Computed values

* MgPb3O4 (space group I4mm), 2D slab, 2 monolayers: rev-vdW-DF2 (remark: doubtful) conduction band minimum below the vacuum level 2.2 eV
* LiZnPS4 (space group I-4), Sn substituting for P, 1 in 5: MACE-MPA-0+D3(BJ) (machine-learned potential) substitutional energy 0.5 eV